Relaxed structures from a DFT study of the reaction AlCl3* → AlCl2* + Cl* on Al-terminated RuAl(100) precovered with 1.9 dmbd per nm²

They can include metastable forms and reference structures, such as a clean host or a free molecule. Learned potentials proposed many of the starting structures, and made any amorphous part.

A slab (Al72C18H30Ru54), relaxed in rev-vdW-DF2 with the first 72 atoms held:
174
Lattice="12.6974 0 0 0 12.6974 0 0 0 27.5" pbc="T T F"
Al 0 0 6
Al 4.233 0 6
Al 8.465 0 6
Al 2.116 2.116 6
Al 6.349 2.116 6
Al 10.581 2.116 6
Al 0 4.233 6
Al 4.233 4.233 6
Al 8.465 4.233 6
Al 2.116 6.349 6
Al 6.349 6.349 6
Al 10.581 6.349 6
Al 0 8.465 6
Al 4.233 8.465 6
Al 8.465 8.465 6
Al 2.116 10.581 6
Al 6.349 10.581 6
Al 10.581 10.581 6
Ru 2.116 0 7.496
Ru 6.349 0 7.496
Ru 10.581 0 7.496
Ru 0 2.116 7.496
Ru 4.233 2.116 7.496
Ru 8.465 2.116 7.496
Ru 2.116 4.233 7.496
Ru 6.349 4.233 7.496
Ru 10.581 4.233 7.496
Ru 0 6.349 7.496
Ru 4.233 6.349 7.496
Ru 8.465 6.349 7.496
Ru 2.116 8.465 7.496
Ru 6.349 8.465 7.496
Ru 10.581 8.465 7.496
Ru 0 10.581 7.496
Ru 4.233 10.581 7.496
Ru 8.465 10.581 7.496
Al 0 0 8.993
Al 4.233 0 8.993
Al 8.465 0 8.993
Al 2.116 2.116 8.993
Al 6.349 2.116 8.993
Al 10.581 2.116 8.993
Al 0 4.233 8.993
Al 4.233 4.233 8.993
Al 8.465 4.233 8.993
Al 2.116 6.349 8.993
Al 6.349 6.349 8.993
Al 10.581 6.349 8.993
Al 0 8.465 8.993
Al 4.233 8.465 8.993
Al 8.465 8.465 8.993
Al 2.116 10.581 8.993
Al 6.349 10.581 8.993
Al 10.581 10.581 8.993
Ru 2.116 0 10.489
Ru 6.349 0 10.489
Ru 10.581 0 10.489
Ru 0 2.116 10.489
Ru 4.233 2.116 10.489
Ru 8.465 2.116 10.489
Ru 2.116 4.233 10.489
Ru 6.349 4.233 10.489
Ru 10.581 4.233 10.489
Ru 0 6.349 10.489
Ru 4.233 6.349 10.489
Ru 8.465 6.349 10.489
Ru 2.116 8.465 10.489
Ru 6.349 8.465 10.489
Ru 10.581 8.465 10.489
Ru 0 10.581 10.489
Ru 4.233 10.581 10.489
Ru 8.465 10.581 10.489
Al 4.233 0 11.958
Al 8.464 0.005 11.956
Al 2.118 2.124 11.967
Al 6.346 2.119 11.994
Al 10.574 2.125 11.968
Al -0.001 4.244 11.959
Al 4.236 4.231 11.978
Al 8.46 4.226 11.973
Al 2.127 6.343 11.97
Al 10.57 6.339 11.965
Al 6.347 6.356 11.972
Al 4.22 8.447 11.971
Al 8.475 8.448 11.95
Al 0.011 8.475 11.962
Al 2.117 10.58 11.963
Al 6.348 10.596 11.963
Al 10.582 10.586 11.958
Al -0.001 12.684 11.957
Ru 2.093 0.029 13.508
Ru 10.599 0.029 13.51
Ru 4.199 2.132 13.516
Ru 8.487 2.136 13.517
Ru 12.691 2.112 13.455
Ru 6.346 4.272 13.508
Ru 4.267 6.315 13.549
Ru 0 6.359 13.514
Ru 2.138 8.463 13.548
Ru 6.343 8.48 13.458
Ru 10.591 8.463 13.517
Ru 4.259 10.56 13.515
Ru 8.445 10.577 13.51
Ru 6.35 12.678 13.531
Ru 2.161 4.204 13.55
Ru 10.53 4.209 13.552
Ru 8.426 6.294 13.55
Ru 0 10.601 13.553
Al 4.219 0.005 14.722
Al 8.476 0.018 14.732
Al 12.695 4.218 14.7
Al 8.449 8.44 14.709
Al 2.147 10.611 14.745
Al 10.554 10.607 14.747
Al 6.341 2.127 14.824
Al 2.146 6.319 14.762
Al 10.553 6.325 14.765
Al 0.015 8.475 14.78
Al 12.692 0.054 14.88
Al 4.283 8.448 14.878
Al 2.049 2.116 15.007
Al 10.626 2.122 14.997
Al 4.315 4.173 15.041
Al 6.335 6.433 15.021
Al 6.35 10.548 14.994
Al 8.37 4.168 15.054
H 8.677 1.248 17.006
H 3.959 1.254 17.024
C 1.463 2.03 17.002
C 11.139 2.059 17.009
C 4.776 3.791 17.041
C 7.869 3.818 17.049
C 6.215 7.076 16.993
C 6.28 10.12 17.027
C 5.632 2.589 17.224
C 7.025 2.604 17.235
H 0.916 2.976 17.156
H 11.707 2.991 17.163
H 7.158 7.625 17.168
H 7.226 9.595 17.236
C 0.626 0.837 17.285
C 11.935 0.854 17.305
H 3.68 6.231 17.273
C 5.022 7.932 17.255
C 5.082 9.319 17.321
H 2.367 12.292 17.279
H 10.163 12.307 17.323
H 5.279 4.691 17.41
H 7.355 4.73 17.38
H 5.435 0.414 17.544
H 3.988 11.155 17.476
H 7.228 0.44 17.635
C 4.873 1.35 17.631
H 3.83 3.671 17.595
H 8.804 3.724 17.624
H 2.932 9.727 17.554
H 6.27 11.062 17.599
C 7.795 1.376 17.653
H 2.323 2.045 17.685
H 10.256 2.104 17.656
H 6.208 6.237 17.706
H 2.88 7.747 17.746
H 0.902 11.389 17.711
H 11.641 11.407 17.724
C 3.822 7.186 17.803
C 3.918 10.122 17.838
C 1.408 12.359 17.809
C 11.139 12.378 17.83
H 4.539 1.447 18.681
H 8.183 1.515 18.679
H 3.998 6.933 18.865
H 3.951 10.162 18.943
H 1.643 12.51 18.879
H 10.929 12.528 18.905
